{"compound": "La2Pd4AuAl3", "space_group": "P-4m2", "method": "r2SCAN", "ε″ (interband, 0.5 eV)": 122, "ε″ (interband, 0.75 eV)": 53, "ε″ (interband, 1 eV)": 32, "ε″ (interband, 1.25 eV)": 22, "ε″ (interband, 1.5 eV)": 16, "ε″ (interband, 2 eV)": 11}
{"compound": "TlAg2CuF8", "space_group": "I-4", "method": "r2SCAN", "enthalpy of formation [eV atom⁻¹]": -1.60}
{"compound": "MoCr", "space_group": "Pm-3m", "method": "r2SCAN", "absorption cross section per particle volume (C_abs/V) for a small sphere immersed in water, 400 to 700 nm [μm²/μm³]": 7.7, "absorption cross section per particle volume (C_abs/V) for a small sphere immersed in water, 700 to 1350 nm [μm²/μm³]": 3.2}
{"compound": "SrIn2Sn", "space_group": "P21/m", "method": "r2SCAN", "indium 5s occupation number per atom": 1.3, "occupied In 5s band center relative to the Fermi level [eV]": -5.50, "indium 5p occupation number per atom": 2.2, "occupied In 5p band center relative to the Fermi level [eV]": -2.89, "tin 5s occupation number per atom": 1.4, "occupied Sn 5s band center relative to the Fermi level [eV]": -7.73}
{"compound": "HgFe(SCN)4", "space_group": "I-4", "method": "r2SCAN", "closest C–N contact distance [angstrom]": 1.17, "closest C–S contact distance [angstrom]": 1.63, "closest Fe–N contact distance [angstrom]": 1.96, "closest Hg–S contact distance [angstrom]": 2.60}
{"compound": "Y2IrSi", "space_group": "P21/m", "method": "r2SCAN", "yttrium 4d occupation number per atom": 2.0, "occupied Y 4d band center relative to the Fermi level [eV]": -2.19, "iridium 5d occupation number per atom": 8.1, "occupied Ir 5d band center relative to the Fermi level [eV]": -2.74, "silicon 3p occupation number per atom": 3.1, "occupied Si 3p band center relative to the Fermi level [eV]": -2.74}
{"compound": "Sm3Zn11", "space_group": "Immm", "method": "r2SCAN", "enthalpy of formation [eV atom⁻¹]": -0.38}
{"compound": "Rb2Cu2GeCl6", "space_group": "C2/m", "method": "r2SCAN+rVV10", "average volume of rubidium atoms by Bader partitioning [Å^3]": 28.8, "average volume of copper atoms by Bader partitioning [Å^3]": 15.1, "average volume of germanium atoms by Bader partitioning [Å^3]": 16.3, "average volume of chlorine atoms by Bader partitioning [Å^3]": 30.9}
{"compound": "Mg4Pd5Al", "space_group": "P4/mmm", "method": "r2SCAN", "ε″ (interband, 3 eV)": 7.1, "ε″ (interband, 5 eV)": 4.7}
{"compound": "BaYIn", "space_group": "P4/nmm", "method": "r2SCAN", "G [GPa]": 15.5, "Young's modulus (Y) [GPa]": 39.6, "negative ratio of transverse to axial strain": 0.28, "ρ [g/cc]": 4.86, "K [GPa]": 29.3, "elastic anisotropy index Aᵁ": 0.74}
{"compound": "Ga3BN4", "space_group": "Cm", "method": "r2SCAN", "electric field gradient (EFG) V_zz at boron nuclei [×10²¹ V/m²]": -0.96, "asymmetry parameter η of the B EFG tensor": 0.48, "B quadrupolar coupling constant C_Q (absolute value) [MHz]": 0.943, "max. NQR freq. (B) [MHz]": 0.489}
{"compound": "BaMgZnGe2", "space_group": "I-4m2", "method": "r2SCAN", "barium 5p occupation number per atom": 6.0, "occupied Ba 5p band center relative to the Fermi level [eV]": -13.97, "zinc 3d occupation number per atom": 10, "occupied Zn 3d band center relative to the Fermi level [eV]": -7.69, "germanium 4s occupation number per atom": 1.7, "occupied Ge 4s band center relative to the Fermi level [eV]": -8.73}
{"compound": "CaFe2Si4O12", "space_group": "C2", "method": "r2SCAN+U", "second-order elastic constant C44 [GPa]": 65.8, "second-order elastic constant C55 [GPa]": 56.8, "second-order elastic constant C66 [GPa]": 73.5, "second-order elastic constant C15 [GPa]": 15.5, "second-order elastic constant C25 [GPa]": 10.5, "second-order elastic constant C35 [GPa]": 8.3}
{"compound": "LiAgIrF6", "space_group": "C2/c", "method": "r2SCAN", "closest Ir–F contact distance [angstrom]": 1.93, "closest Li–F contact distance [angstrom]": 1.98, "closest Ag–F contact distance [angstrom]": 2.36}
{"compound": "Sr3As2O", "space_group": "Pbam", "method": "r2SCAN+rVV10 shifted to the HSE06 gap", "refractive index in the long-wavelength limit": 2.62, "electronic dielectric constant": 6.87, "refractive index at 589 nm": 2.97, "zero-frequency electronic birefringence Δn(0)": 0.193, "birefringence at 589 nm": 0.319, "direct absorption onset at α = 1 μm⁻¹ [eV]": 1.75}
{"compound": "NH4WCl6", "space_group": "C2/c", "method": "r2SCAN+U+rVV10", "ρ [g/cc]": 3.29}
{"compound": "NiRhGe2", "space_group": "Pmc21", "method": "r2SCAN", "enthalpy of formation [eV atom⁻¹]": -0.41}
{"compound": "CdSbAsO6", "space_group": "P-31c", "method": "r2SCAN shifted to the HSE06 gap", "ordinary-ray index of refraction at a wavelength of 589 nm": 1.96, "refractive index n_c at 589 nm": 1.90}
{"compound": "La2HgGe2", "space_group": "P4/mbm", "method": "r2SCAN", "Fermi-level density of states g(E_F) in the presence of SOC [per eV per atom]": 0.50}
{"compound": "Mg6MnSe8", "space_group": "Fm-3m", "method": "r2SCAN", "ratio of bulk modulus to shear modulus": 1.51, "longitudinal speed of sound [km/s]": 5.04, "transverse elastic wave velocity v_t [km/s]": 2.99, "mean sound speed [km/s]": 3.31, "Debye temperature θ_D [K]": 355, "amorphous limit of the lattice thermal conductivity [W/mK]": 0.80}
{"compound": "KCa2AcTe4", "space_group": "P2/m", "method": "r2SCAN+rVV10", "E_hull [meV/atom]": 44, "E_coh [eV atom⁻¹]": 4.20, "ρ [g/cc]": 5.00, "formation energy with SOC [eV atom⁻¹]": -1.791}
{"compound": "ScZrFe", "space_group": "C2/m", "method": "r2SCAN", "shortest Fe–Fe distance [angstrom]": 2.31, "closest Zr–Fe contact distance [angstrom]": 2.69, "closest Sc–Fe contact distance [angstrom]": 2.73}
{"compound": "TlPuO3(SeO3)", "space_group": "P1", "method": "r2SCAN", "absolute value of the spin moment μ_S at the Pu site (SOC included) [μ_B]": 0.92, "net spin magnetic moment including spin–orbit interaction [μB per formula unit]": 0.95}
{"compound": "SrPd2SnSb", "space_group": "P4/nmm", "method": "r2SCAN", "closest Pd–Sb contact distance [angstrom]": 2.64, "closest Pd–Sn contact distance [angstrom]": 2.71, "closest Sr–Sb contact distance [angstrom]": 3.48}